| formula | system | method | remark | result |
|---|---|---|---|---|
| a single Pd adatom on Pt(111) | - | r2SCAN+rVV10 | this method missed its lab check on barriers; the program warned about an electronic state | adatom migration barrier for hopping in the most favourable direction 0.255 eV |
| GaN | pair made of Ga-site Zn and Ga-site Mg (Zn_{Ga}–Mg_{Ga}), charge -1, spin 1/2, about C1 symmetry, nucleus: Mg with 4 N at 2.01 to 2.10 Å, part of the defect, 2.1 Å from the atom with the most spin | hybrid DFT (HSE06) | - | ²⁵Mg quadrupolar coupling constant C_Q 8.75 MHz; electric field gradient asymmetry parameter 0.37; Voronoi atomic spin population ρ 0.015 electrons; net s-electron spin within the atom's projector augmented-wave sphere -0.001 electrons; PAW-sphere p spin population of the atom 0.004 electrons; N_d↑ − N_d↓ in the atom's PAW sphere 0.004 electrons |
| Pb-doped Sr4Ti3O10 (Ruddlesden-Popper phase, 1 Sr replaced per 2 formula units) | stress-free, space group P1 | DFT-PBEsol | not checked against measurements | softest optical mode frequency at Γ (34 atoms per cell, LO-TO splitting not included) 47 cm⁻¹; highest Γ-point optical phonon frequency (34-atom cell, without LO-TO splitting) 814 cm⁻¹ |
| amorphous indium gallium zinc oxide with an atomic ratio of In:Ga:Zn = 2:3:1 | O atom (bonded to 1 Ga and 3 Zn; 3.33 Å from the defect) at an O vacancy with one H 2.5 Å away (charge -1; as H on metal; the missing O was bonded to 2 Ga and 1 Zn; the metals nearest to the vacant site are Ga at 1.4 Å, Zn at 1.6 Å, Ga at 2.9 Å, Ga at 3.4 Å and Zn at 3.4 Å) | DFT (r2SCAN) | not checked against measurements; a learned potential made the glass; metals trap two of the electrons, and in HSE06 such forms are almost never as stable as charge +1; without the cell's charged background, about 0.2 eV higher per unit of positive charge; with the core hole its sign may differ | initial-state O 1s core-level shift (CLS) from the mean O binding energy in the defect-free film 0.24 eV; initial-state O 1s core-level binding energy shift relative to the same atom in the defect-free structure -0.37 eV |